According to PBEsol, a neutral Mg vacancy in MgZnSi2N4 in Pc (32-atom cell) has a mean outward NN displacement Δr around the defect of 0.141 Å and a largest atomic shift in the host crystal of 0.212 Å. According to PBEsol, Ta2GeSi3 in Amm2 has a DOS within ~0.2 eV of E_F of 0.279 states/eV per atom. At the WC level, a neutral Li vacancy (site 3 of 8) in Li16TaNbP8O in R3 (27-atom cell, from the pure elements) (remark: doubtful: it includes the strain energy of another functional's geometry) shows an E_form of 2.19 eV. According to RPBE, a (0001) film of Co (about 8 Å thick, with Pd for the outermost Co) has a total magnetic moment per atom of 0.95 μB/atom. According to optB88-vdW, Ge₅Si₄Sn in Cm, monoclinic has a heat of formation of 0.07 eV atom⁻¹. According to PBEsol, Ga₂N₅Sc₃ in C2/m, monoclinic has an average electron effective mass of 0.37 m_e. According to PBE, CeGaNi₂P in Fmm2, orthorhombic has an atomic volume of 16.1 A^3/atom. According to PBE, CdHg₂SeTe₂ (11-20) in P3m1, trigonal (9.2-Å-thick slab) has an IP of 5.19 eV. At the PBEsol level, BiGaNi₂ (0 1 0) in Pmc2₁, orthorhombic (18.0-Å-thick slab) shows a surface energy σ of 0.80 J/m². At the r2SCAN level, Br substituting for Se (site 3 of 5) in Cd3Hg3SSe5 in P3m1 (1 in 15) shows a substitutional energy of 0.20 eV. At the MACE-MPA-0 (machine-learned potential) level, the (10-10) facet of tungsten carbide (WC) in P6₃/mmc, hexagonal (7.6-Å-thick slab) shows a surface energy σ of 3.17 J/m². In experiments on WC (P-6m2), the mean surface energy is 2.8 J/m². At the MACE-MPA-0+D3(BJ) (machine-learned potential) level, a two-dimensional (2D) nanosheet of α-mercuric iodide in P4₂/nmc, tetragonal (3-layer stack) shows an energy of cleavage of 0.20 J/m². At the r2SCAN level, Al₂In₂SSe₅ in C2, monoclinic (remark: doubtful: it includes the strain energy of another functional's geometry) shows a mixing energy relative to InAlS₃ and InAlSe₃ in the R32 structure of 2.189 meV/atom. According to r2SCAN+rVV10, CaBe2Ge2-type As₂LaNi₂ has a DOS within ~0.2 eV of E_F of 0.402 states/eV per atom. According to PBE, MoSiC2 in R3m has an atomic volume of 11.7 A^3/atom. According to PBEsol, B₂NbTi (0 1 0) in Amm2, orthorhombic (9.8-Å-thick slab) has a work function φ of 3.92 eV.